CoTiGe [P6_3/mmc, no. 194] | HSE06 (remark: doubtful: a missing or small moment may come from starting with too little spin, or none) | E_f -0.4 eV atom⁻¹
Ru4SrBaP4 [Cmmm, no. 65] | PBEsol | E_f -1.0 eV atom⁻¹
CuTaN2 [P4/mmm] | PBEsol | E_f -0.4 eV atom⁻¹
SrMgAg2Ga2 [P-3m1] | r²SCAN | E_f -0.3 eV atom⁻¹